First-principles data

compound & space group & case & method & remark & result \\
\hline
bare (111) facet of bixbyite-structured Sc2O3 & - & ligand transfer O* + Hacac → O-H* + acac*, which hands acac to a top Sc atom (originally bonded to 5 O), 1.67 nm² cell & transition-state theory on ωB97M-V//r2SCAN+rVV10 & not checked against measurements; a lower path may exist & log10 of the surface reaction rate constant in s⁻¹ at 150 °C, from the adsorbed state 11.5; log10 of the surface reaction rate constant in s⁻¹ at 250 °C, from the adsorbed state 11.7; log10 of the surface reaction rate constant in s⁻¹ at 350 °C, from the adsorbed state 12.0 \\
clean (111) surface of rhodium & - & Cl atom (in Cl4Nb; bonded to Nb) of reacted NbCl5 (split into Cl4Nb (on Rh) and Cl (on Rh)), coverage 1.01 per nm² & r2SCAN ΔSCF on r2SCAN+rVV10 geometries & not checked against measurements; other products may be lower & ΔEB(Cl 2p3/2) + Φ(adsorbate-free surface), relative to the average over 5 Cl bonded to Nb in gaseous NbCl5 -2.68 eV; initial-state part of the Cl 2p3/2 shift (relative to Cl bonded to Nb in gaseous NbCl5, a mean over 5 such atoms, after adding the adsorbate-free surface's work function) -0.72 eV; final-state (screening) part of the Cl 2p3/2 shift (relative to Cl bonded to Nb in gaseous NbCl5, a mean over 5 such atoms, after adding the adsorbate-free surface's work function) -1.96 eV \\
corundum (aluminum(III) oxide) & - & interstitial Ag, charge +2, spin 1/2, about Ci symmetry, nucleus: Al with 6 O at 1.80 to 2.10 Å, 2.87 Å from the atom with the most spin, mean of 2 alike & hybrid DFT (HSE06) & the isotropic part lacks core polarization & isotropic component of the aluminum-27 hyperfine interaction -3.92 MHz; b(²⁷Al) = (A∥ − A_iso)/2 0.45 MHz \\
reaction Ru(cymene)(chd)(g) + O2(g) → Ru(s) + cyclo[C(C(CH2)(CH3))CHCHC(CH3)CHCH](g) + C6H6(g) + 2 H2O(g) & - & chd: 1,3-cyclohexadiene, cymene: p-cymene & optB88-vdW//rev-vdW-DF2 & this method missed its lab check, putting depositions too far uphill & ZPE-uncorrected reaction energy (electronic energies only) -4.47 eV; ΔrG at 200 °C, pi = 1 bar for every gas -6.20 eV; ΔrG at 300 °C, pi = 1 bar for every gas -6.54 eV; ΔrG at 400 °C, pi = 1 bar for every gas -6.88 eV \\
gaseous AlH2(NEtMe2) & - & name: (ethyldimethylamine)dihydridoaluminium & binary-encounter-Bethe (BEB) theory on G0W0 levels//ωB97X-D3(BJ) & not checked against measurements & energy of the electron-impact ionisation cross-section maximum 66 eV \\
S-substituted polar orthorhombic Hf0.5Zr0.5O2 (Pca2_1) with S on 1.56% of the anion sites & - & stress-free, one quasi-random Hf16Zr16O63S cell, lowest unconstrained path found for polarization reversal in 32 formula units & HSE06 on r2SCAN+rVV10 geometries & not checked against measurements & ferroelectric switching barrier 49.4 meV per formula unit \\
clean m-HfO2(-111) & - & ligand transfer O* + BBr3 → O-BBr2* + Br*, which hands Br to a top Hf atom (originally bonded to 6 O), 1.31 nm² cell & RPBE//r2SCAN+rVV10 & not checked against measurements; a higher saddle may lie on the way & forward activation barrier starting from the adsorbed reactant 0.25 eV \\
baddeleyite (zirconium(IV) oxide) & - & Sc-on-Zr substitution, charge 0, spin 1/2, about C1 symmetry, nucleus: Zr with 7 O at 2.05 to 2.26 Å, 2.26 Å from the atom with the most spin & r2SCAN on HSE06 geometries & a lower, rearranged state exists & ⁹¹Zr quadrupole coupling constant CQ -28.9 MHz; spin-up minus spin-down electron count in the atom's Voronoi cell -0.013 electrons \\
In-Ga-Zn oxide (amorphous, 1:1:2 metal atomic ratio) & - & O atom (bonded to 2 Ga and 1 Zn; 1.67 Å from the defect) at interstitial H (charge -1; as a hydroxyl; nearest metals Zn at 2.4 Å, Zn at 2.5 Å, Zn at 2.5 Å, Ga at 2.5 Å and Zn at 2.9 Å) & DFT (r2SCAN) & such values missed their lab check; a learned potential made the glass; it may ionize in a larger cell; metals trap two of the electrons, and in HSE06 such forms are almost never as stable as charge +1 & nuclear quadrupole coupling constant C_Q of ¹⁷O 4.43 MHz; quadrupole asymmetry parameter η 0.38 \\
In-Ga-Zn oxide (amorphous, 1:3:2 metal atomic ratio) & - & O atom (neighbours Ga at 1.84 Å (which has 4 O), Ga at 1.90 Å (5 O), In at 2.11 Å (5 O); 2.9 Å from the defect) at an O vacancy (charge +2; the missing O was bonded to 2 Ga and 1 Zn; nearest metals Ga at 1.9 Å, Zn at 2.6 Å, Ga at 2.6 Å, Ga at 3.3 Å and Zn at 3.4 Å) & LAK ΔSCF on r2SCAN geometries & not checked against measurements; a learned potential made the glass; without the cell's charged background, about 0.2 eV higher per unit of positive charge & O 1s BE shift vs. mean O BE of the defect-free film 0.11 eV \\
bare AlN(10-10) & - & ordered monolayer of the carboxylic acid C19H38O2 (R-COOH → RCOO* + H*, R = octadecyl, H* on a surface anion), 4.32 molecules per nm², 2 per cell & optB88-vdW on rev-vdW-DF2 geometries & not checked against measurements & reaction energy per molecule relative to the uncoated surface and gas-phase molecules (negative = favorable) -6.14 eV \\
ZrSi2 & Cmcm & Mg on Zr's site & RPBE on r2SCAN geometries & not checked against measurements & solution energy of Mg relative to bulk Mg and bulk Zr 2.71 eV \\
a-Al2O3 between two TaN(001) contacts & - & Ta atom (bonded to 6 N at 2.13 to 2.30 Å; 4.4 Å into the electrode from the electrode's outer plane) in a stack & PBEsol ΔSCF on r2SCAN geometries & atoms' shifts narrowly missed their lab check; one small model of the interface; the stack has a lower, rebuilt form & Ta 4f binding energy relative to gas-phase TaF5 (solid referenced to the Fermi level, gas to the vacuum level) -11.36 eV; Ta 4f core-level shift (CLS) with respect to the mean line inside the electrode -0.02 eV; initial-state contribution to the Ta 4f core-level shift relative to the mean line inside the electrode -0.02 eV; Ta 4f ΔBE (screening contribution, vs. electrode-interior average) 0.00 eV \\
solution-phase equilibrium [Cd(C2HO4)(H2O)5]⁺ ⇄ [Cd(C2O4)(H2O)4] + H⁺ + H2O (solvent: water) & - & ligand, in any protonation state: oxalate & PBE0-D3(BJ)/SMD//B3LYP-D4 with 12 explicit outer waters & the same calculation in ωB97M-V/SMD missed its lab check; the method's mean absolute error on like measurements is 2.2 log units & acid dissociation constant (pKa) at 25 °C -0.6 \\
protolytic elimination of HBr from Ti(CH3O)Br3 + CH3OH to form Ti(CH3O)2Br2 in the gas phase & - & - & r2SCAN-D4//ωB97X-D3(BJ) & the same calculation in ωB97M-V missed its lab check on transition metals' reaction enthalpies & ΔH_rxn at 298 K -1.2 kJ/mol \\
reaction Ir(EtCp)(chd)* → Ir(cyclo[C(CH2CH2)CHCHCHCH])(chd)* + H* on Ir(100) & - & chd: 1,3-cyclohexadiene & rev-vdW-DF2 & - & C-H bond length in the transition state (breaking bond) 1.42 Å; TS imaginary mode frequency with a frozen slab (absolute value) 723 cm⁻¹; net QTAIM charge on the adsorbate in the transition state 0.14 e; zero-point energy correction to the forward activation energy -0.20 eV \\